Q: What does r2SCAN give for an In atom (bonded to 5 O; 3.45 Å from the defect) at an O vacancy (charge 0; the missing O was bonded to 3 In; nearest metals In at 1.7 Å, In at 2.1 Å, In at 3.4 Å, In at 3.6 Å and In at 3.8 Å) in amorphous InZnO_x (In/Zn = 2/1) (remark: such values missed their lab check, which had only other elements; a learned potential made the glass; it may ionize in a larger cell)?
A: The quadrupole coupling C_Q of ¹¹⁵In is 104 MHz and the field-gradient asymmetry η is 0.28.

Task: estimate the collision-limit rate theory on PBE0-D3(BJ)//ωB97X-D3(BJ) result for the vapor-phase ligand metathesis of TiH$_3$F with BH$_3$ giving TiH$_4$ and BH$_2$F (remark: not checked against measurements; no saddle was found, and the real rate may be far lower; the pair may be trapped as a complex).
Answer: log10 of an upper bound on the rate constant in cm³ molecule⁻¹ s⁻¹ (100 °C, high-pressure limit) -22.7, log10 of an upper bound on the rate constant in cm³ molecule⁻¹ s⁻¹ (200 °C, high-pressure limit) -19.8, log10 of an upper bound on the rate constant in cm³ molecule⁻¹ s⁻¹ (300 °C, high-pressure limit) -18.0 and log10 of an upper bound on the rate constant in cm³ molecule⁻¹ s⁻¹ (400 °C, high-pressure limit) -16.6

Q: What does B2GP-PLYP-D3(BJ)//ωB97X-D3(BJ) give for the gas-phase dissociative ionization e⁻ + V(NtBu)I3 → V(NtBu)I2⁺ + I + 2 e⁻ (remark: not checked against measurements; includes a large, rough spin-orbit shift)?
A: The thermochemical threshold energy at 0 K is 10.42 eV.

Task: estimate the r2SCAN result for the nearest metal to an H on metal at an O vacancy holding one H (charge +1) in amorphous In-Ga-Zn oxide (In:Ga:Zn = 2:1:3) (remark: such values missed their lab check; a learned potential made the glass).
Answer: size of the quadrupole coupling C_Q of ⁷¹Ga (mean over 4 sites where that is Ga) 17.1 MHz, size of the quadrupole coupling C_Q of ⁷¹Ga (lowest of 4 sites where that is Ga) 9.2 MHz, size of the quadrupole coupling C_Q of ⁷¹Ga (highest of 4 sites where that is Ga) 27.6 MHz and scatter (1σ) of the size of the quadrupole coupling C_Q of ⁷¹Ga (over 4 sites where that is Ga) 7.8 MHz

Q: What does BEEF-vdW on rescaled rev-vdW-DF2 geometries give for Pd in place of one Rh atom 0.2 Å below the Al/Rh-terminated RhAl(110) surface (remark: the same calculation in rev-vdW-DF2 missed its lab check on pure metals)?
A: The substitution energy (Pd taken from solid Pd, Rh returned to solid Rh) is 0.02 eV and the segregation energy (from the like site 4.3 Å deep, negative if this site is favored) is -0.64 eV.

Q: What does ωB97X-D3(BJ) give for gaseous La(iPr-fmd)3⁺ (doublet, cation of: tris(N,N'-diisopropylformamidinato)lanthanum)?
A: The shortest La-N distance (center to ligand) is 2.447 Å, the longest La-N distance (center to ligand) is 2.703 Å, the smallest N-La-N angle is 49 degrees and the largest N-La-N angle is 163 degrees.

Q: What does rev-vdW-DF2 give for NH$_2$NH on Cp-precovered Rh(111) (1.9 Cp/nm²) (1.57 nm² of surface per periodic cell)?
A: The net Bader charge on the adsorbate is -0.20 e, the work function change on adsorption is -0.42 eV and the highest harmonic wavenumber of the adsorbate is 3361 cm-1.

Q: What does BEEF-vdW on rev-vdW-DF2 geometries give for an ordered monolayer of the amine C4H11N (R-NH2 → RNH2*, R = butyl) on bare Pt(111) (5 molecules per nm², 1 per cell) (remark: not checked against measurements)?
A: The reaction energy per molecule (from the uncoated surface and the gas, negative if favourable) is -0.72 eV and the work function of the uncoated surface is 5.92 eV.

Q: What does r²SCAN+rVV10 give for Ba/W-codoped Hf$_{0.5}$Zr$_{0.5}$O$_2$ in the antipolar Pbca phase, 6.25 cation% Ba and 6.25 cation% W (zero stress, one Hf$_{14}$Zr$_{14}$Ba$_2$W$_2$O$_{64}$ special quasirandom structure (SQS)) (remark: not checked against measurements)?
A: The energy relative to the polar Pca21 phase is -11.8 meV per formula unit.

Task: estimate the r2SCAN result for the 24 In atoms in amorphous In-Zn oxide (In:Zn = 1:2) (defect-free, quenched sample 7) (remark: not checked against measurements; a learned potential made the glass).
Answer: mean initial-state In 1s binding-energy shift (of the 8 bonded to 5 O, relative to the mean of all) 0.18 eV and mean initial-state In 1s binding-energy shift (of the 16 bonded to 6 O, relative to the mean of all) -0.09 eV

Task: estimate the r2SCAN result for the O-O pair (O$_{P}$–O$_{P}$) in InP (charge +2, C2v symmetry, local vibrational mode: the 4th highest of 6, shared by the defect's O and O) (remark: the structure may be metastable in r2SCAN).
Answer: isotope shift of the harmonic wavenumber (¹⁸O in place of ¹⁶O at both of the defect's O) -19.5 cm-1

Task: estimate the HSE06 on r²SCAN geometries result for an O atom (bonded to 4 Zn; to 5 Zn without the defect; 2.81 Å from the defect) at an O vacancy (charge 0; the missing O was bonded to 1 Ga and 3 Zn; nearest metals Zn at 1.6 Å, Zn at 1.7 Å, Ga at 1.8 Å, Zn at 2.3 Å and Zn at 3.5 Å) in amorphous GaZnO_x (Ga/Zn = 1/2) (remark: such values missed their lab check; a learned potential made the glass).
Answer: quadrupole coupling C_Q of ¹⁷O 3.45 MHz

Q: What does PBEsol on r²SCAN+rVV10 geometries give for a shorted Ir(110)/t-ZrO$_2$(100) (P42/nmc)/Ir(110) capacitor (single-domain abrupt model, 8 cation planes, clamped to the polar phase's lattice, pseudocubic indices, fourfold axis in-plane along the polar phase's long axis, fcc Ir strained to the film) (remark: not checked against measurements)?
A: The energy relative to the same capacitor with a polar film is 36 meV per formula unit and the part of the energy relative to the polar capacitor that comes from the two interfaces and the field is 0.00 J/m².

Task: estimate the r²SCAN ΔSCF result for a Si atom (bonded to 3 O at 1.61 to 1.66 Å and 1 Si at 2.41 Å; 1.4 Å from the defect's centre; 5.3 Å into the amorphous SiO2 from the electrode's outer plane) at an O vacancy (4.1 Å into the amorphous SiO2 from the electrode's outer plane) in a stack of pair of (001) TiN electrodes separated by amorphous HfO$_2$ and amorphous SiO$_2$ (stack enriched in O by 1.7 atoms/nm²) (remark: atoms' shifts narrowly missed their lab check; one small model of the interface; the stack has a lower, rebuilt form; the frozen core made Si's shifts 12% too large in test molecules).
Answer: core-level Si 2p binding-energy shift (relative to the same atom without the defect) -1.03 eV

Q: What does r2SCAN give for one additional Co atom in normal-density a-SiO$_2$ (bond-switching model) (charge state +1, averaged over the lowest-energy site in each cell) (remark: the glass is a bond-switching model)?
A: The Bader charge of Co is 0.82 e and the net spin moment is 2 μB.

Q: What does LAK ΔSCF on r²SCAN geometries give for an added O atom (bonded to 3 W at 1.99 to 2.13 Å; 1.2 Å outside the electrode's outer plane) at interstitial O (1.2 Å outside the electrode's outer plane) in a stack of a-SiO$_2$ between two W(110) contacts (1.8 extra O/nm²) (remark: atoms' shifts narrowly missed their lab check; one small model of the interface; the stack has a lower, rebuilt form; the shift's zero is unsure by a few tenths of an eV)?
A: The core-level O 1s binding-energy shift (relative to the mean line 3 to 5.5 Å from the metal in the amorphous SiO2 without the defect) is -2.34 eV.

Task: estimate the r²SCAN+rVV10 result for Sb_5 on unpassivated Si(100) p(2×2) (buckled-dimer reconstruction) (most stable cluster geometry obtained, surface reaction not included) (remark: this method missed its lab check; the intact adatom is only metastable).
Answer: binding energy per atom against isolated adatoms (positive if bound) 0.42 eV and energy to detach one atom as an isolated adatom -0.10 eV

Task: estimate the r2SCAN result for a Ga atom (neighbours O at 1.91, 1.96 and 1.96 Å; H at 1.67 Å; nearest metal Ga at 2.64 Å; 1.67 Å from the defect) at an O vacancy with one H 2.2 Å away (charge 0; as H on metal; the missing O was bonded to 3 Ga; the metals nearest to the vacant site are Ga at 1.6 Å, Ga at 1.7 Å, Ga at 2.4 Å, Ga at 3.7 Å and Ga at 3.7 Å) in amorphous indium gallium zinc oxide with an atomic ratio of In:Ga:Zn = 1:4:1 (remark: a learned potential made the glass; this form is never the stable one in HSE06).
Answer: net s spin on the atom (in its PAW sphere) -0.006 electrons, net p spin on the atom (in its PAW sphere) 0.077 electrons and net d spin on the atom (in its PAW sphere) 0.024 electrons

Task: estimate the ωB97M-V//ωB97X-D3(BJ) result for the gas-phase reaction Ti(NH$_2$)$_2$Br$_2$ + NH$_3$ → Ti(NH$_2$)$_3$Br + HBr.
Answer: Eckart tunneling factor at the highest transition state (100 °C) 1, Eckart tunneling factor at the highest transition state (200 °C) 1, Eckart tunneling factor at the highest transition state (300 °C) 1 and Eckart tunneling factor at the highest transition state (400 °C) 1

Q: What does r2SCAN give for the Ca-vacancy pair (Ca$_{La}$–V$_{O}$) in rhombohedral perovskite LaAlO$_3$ (charge +1, atom: Ca with 11 O at 2.44 to 2.87 Å and 2 Al at 3.12 to 3.13 Å, part of the defect)?
A: The Bader charge of Ca (ground state) is 1.61 e.

Task: estimate the r²SCAN+rVV10 result for Ca,Mo-codoped polar orthorhombic ZrO$_2$ (Pca2₁) with 6.25% Ca and 6.25% Mo on the cation sites (zero stress, one Zr$_{28}$Ca$_2$Mo$_2$O$_{64}$ special quasirandom structure (SQS)).
Answer: mean Bader charge of Ca 1.59 e, mean Bader charge of Zr 2.69 e, mean Bader charge of Mo 2.85 e and mean Bader charge of O -1.31 e

Q: What does PBEsol on HSE06 geometries give for the Al-Li pair (Al$_{Ga}$–Li$_{Ga}$) in β-Ga$_2$O$_3$ (space group C2/m) (charge 0, spin 1, on the Ga site with 4 O at a mean 1.84 Å and the Ga site with 6 O at a mean 2.00 Å, about C1 symmetry, nucleus: Ga with 4 O at 1.81 to 1.89 Å, 1.89 Å from the atom with the most spin) (remark: the isotropic part lacks core polarization)?
A: The isotropic ⁶⁹Ga hyperfine coupling a is -35.6 MHz and the axial ⁶⁹Ga hyperfine coupling b (A∥ = a + 2b) is 0.70 MHz.

Q: What does DD-r²SCAN give for the Be-Hf pair (Be$_{Al}$–Hf$_{Al}$) in AlN (minimum-energy configuration at every charge state) (remark: not checked against measurements)?
A: The lowest principal value of the elastic dipole (positive if it expands the crystal) (charge 0) is -0.8 eV, the middle principal value of the elastic dipole (positive if it expands the crystal) (charge 0) is 7.2 eV and the highest principal value of the elastic dipole (positive if it expands the crystal) (charge 0) is 7.7 eV.

Q: What does TASK give for O-vacancy defect near the interface of an amorphous Al$_2$O$_3$ film on amorphous SiO$_2$ (0.5 Å into the a-Al$_2$O$_3$ from interface 2) (remark: one site in one model; includes a wider rearrangement of the stack; a lower structure may be missing; the same calculation in HSE06 missed its lab check)?
A: The transition level above valence band of amorphous Al2O3 (+2/0) is 3.11 eV.

Task: estimate the HSE06 on r²SCAN geometries result for an O atom (neighbours Ga at 1.93 Å (which has 4 O), In at 2.12 Å (4 O), In at 2.18 Å (5 O), In at 2.42 Å (6 O); 2.65 Å from the defect) at an O vacancy with one H 4.3 Å away (charge -1; as H on metal; the missing O was bonded to 1 In and 2 Ga; the metals nearest to the vacant site are Ga at 1.6 Å, Ga at 1.7 Å, In at 1.8 Å, Ga at 2.7 Å and Ga at 4.2 Å) in amorphous In-Ga oxide (In:Ga = 1:1) (remark: such values missed their lab check; a learned potential made the glass; metals trap two of the electrons, and in HSE06 such forms are almost never as stable as charge +1).
Answer: quadrupole coupling C_Q of ¹⁷O 3.24 MHz and field-gradient asymmetry η 0.32

Q: What does r²SCAN+rVV10 give for a C atom (bonded to 3 H and Al) of intact adsorbed AlMeCl2 on bare (010) surface of NiSi (space group Pnma, b < a and b < c) (0.89 nm⁻² coverage) (remark: the thin slab distorts; the surface is metastable, as it has a lower form; at best metastable, as a reacted form is lower)?
A: The bond length C-H is 1.09 Å, the bond length C-Al is 1.94 Å and the height above the adsorbate-free surface's top heavy atom is 4.1 Å.

Q: What does r²SCAN-D4/SMD//B3LYP-D4 with no outer waters give for the aqueous conversion of [FeCl2(OH)(H2O)2]⁻ (trigonal bipyramidal, quintet) to [FeCl2(OH)(H2O)]⁻ (tetrahedral, quintet) (balancing H2O in the liquid state) (remark: not checked against measurements)?
A: The standard Gibbs energy change at 25 °C is -2.3 kJ/mol.

Task: estimate the r²SCAN on HSE06 geometries result for Ni on Zr's site in monoclinic ZrO2 (space group P21/c) (charge +2, spin 1, about C1 symmetry) (remark: a lower, rearranged state exists).
Answer: net spin on all the Ni atoms -0.01 electrons, net spin on all the O atoms 2.07 electrons and net spin on all the Zr atoms -0.06 electrons

Task: estimate the HSE06 result for a C dangling-bond center (C occupying an outermost-layer Si site, three back bonds to C) near the interface in model 4 of SiO$_2$ on the (0001) and (000-1) faces of 4H-SiC (0.9 Å into the 4H-SiC from interface 1, the Si face, (0001), of 4H-SiC against SiO2, total charge -1, reaction: C-H → bare C + H in a nearby bond) (remark: one path at one site in one model; the bonds that change differ from those named; the products have a lower arrangement; this method missed its lab check).
Answer: reverse barrier 1.29 eV

Task: estimate the HSE06 result for B-site Ce in Al$_7$BN$_8$ (space group Cm) (ordered phase of the alloy) (remark: less sure for a partly filled d or f shell; the host's gap may be too narrow; not checked against measurements).
Answer: transition level above valence band (+1/0) 2.15 eV and transition level below conduction band (+1/0) 2.90 eV

Q: What does r²SCAN+rVV10 give for the etch step (*N)2(*NH)Si(OH) + H2O(g) → (*N)(*NH)Si(OH)2 + *NH (H2O breaking the Si-N back bond (to *N)) on Si$_3$N$_4$ (amorphous, surface NH$_2$: 4.3 nm⁻², surface NH: 4.3 nm⁻²) (attack on the 1.86 Å bond of the Si with pre-reaction bonds to O (1.64 Å) and N (1.71, 1.79, 1.86 Å), in a cell of 1.16 nm²) (remark: not checked against measurements; its edge-sharing tetrahedra may be unusually reactive; one patch of a glass that a learned potential made; one site of one small amorphous model; the surface is metastable, as it has a lower form)?
A: The reaction energy (from the separated reactants to the product) is -1.94 eV.

Task: estimate the r²SCAN-D4//ωB97X-D3(BJ) result for gaseous Mo(N(CH3)2)I3 (remark: the singlet is spin-contaminated, so the true gap may be twice this).
Answer: energy of the singlet relative to the triplet 34.5 kJ/mol